Calculated properties

| crystal | space group | case | theory | remark | result |
|---|---|---|---|---|---|
| Ti₃Co₂Cu | P4/mmm | (001) biaxial strain, ε = +3% | PBEsol | - | softest optical mode frequency at q = 0 (negative if unstable) 74.09 cm⁻¹ |
| VFe3 | Pm-3m | -0.5% uniaxial strain along [111] | PBEsol | doubtful | softest optical mode frequency at q = 0 (negative if unstable) 218.2 cm⁻¹ |
| K₃Cu₃Sb₂ | R3̄m | - | PBEsol | - | softest optical mode frequency at q = 0 (negative if unstable) -26.52 cm⁻¹ |
| Ba2ZnCd | Fm-3m | - | SevenNet-0 (machine-learned potential) | - | softest optical mode frequency at q = 0 (negative if unstable) 48.67 cm⁻¹ |
| KAlSe₂ | I4̄2d | - | PBEsol | - | softest optical mode frequency at q = 0 (negative if unstable) 48.77 cm⁻¹; average electronic part of the relative permittivity 4.771; isotropically averaged refractive index n(λ → ∞) 2.184; n_e − n_o -0.072 |
| CsBiIn₂Br₆ | R3 | - | PET-OMat-S (machine-learned potential) | - | softest optical mode frequency at q = 0 (negative if unstable) 24.36 cm⁻¹ |
| Sb₂Se₂Te | R3m | uniaxially strained by -1.2% along [11̄00] | SevenNet-l3i5+D3(BJ) (machine-learned potential) | - | softest optical mode frequency at q = 0 (negative if unstable) 41.94 cm⁻¹ |
| MoCuAl₂ | P4/mmm | - | LDA | - | softest optical mode frequency at q = 0 (negative if unstable) 165.3 cm⁻¹ |
| ordered Ga₀.₇₅Al₀.₂₅N | I4̄2m | uniaxially strained by -3% along [001] | r2SCAN | - | softest optical mode frequency at q = 0 (negative if unstable) 215.1 cm⁻¹ |
| delafossite copper gallium oxide | - | P = 7.5 GPa | r2SCAN | - | softest optical mode frequency at q = 0 (negative if unstable) 131.3 cm⁻¹; average electronic part of the relative permittivity 5.551; isotropically averaged refractive index n(λ → ∞) 2.356; n_e − n_o -0.335 |
| Sc2SeS | R-3m | - | MACE-MPA-0 (machine-learned potential) | - | softest optical mode frequency at q = 0 (negative if unstable) 142.5 cm⁻¹ |
| YRu2Ge2 | I4/mmm | on the lattice of CaRu2Ge2 | HISS | - | softest optical mode frequency at q = 0 (negative if unstable) 112.2 cm⁻¹ |